Calculated properties

Q: What does r2SCAN+rVV10 give for the (201) surface of the antipolar Pbca polymorph of ZrO$_{2}$ (long axis along a, Δμ$_{H2O}$ = -1.0 eV relative to an isolated molecule's energy at 0 K, lowest-energy termination) (remark: not checked against measurements)?
A: The surface water coverage is 8.0 H2O per nm².